DFT results

formula, symmetry, theory, result
Cs2CrCl4, Cmce, r2SCAN+U+rVV10, Cr atomic magnetic moment μ(Cr) 3.47 Bohr magnetons
Ni3In2Se2, R-3m, r2SCAN, G 34.7 GPa; Young's modulus 91.1 GPa; Poisson's ratio ν 0.31; crystallographic density D_x 7.80 g/cm3; bulk modulus of elasticity 80.2 GPa; universal anisotropy factor A_U 1.0
LaPdAg, Pmma, r2SCAN, size of the Pd NMR quadrupolar coupling C_Q 168 MHz; highest NQR transition frequency for Pd 49.9 MHz; EFG tensor eigenvalue V_zz for Ag 8.80 ×10²¹ V/m²; quadrupole asymmetry parameter for silver 0.52
C10H12N2O8S2, P-1, r2SCAN+rVV10, size of the S NMR quadrupolar coupling C_Q 12.6 MHz; highest NQR transition frequency for S 6.36 MHz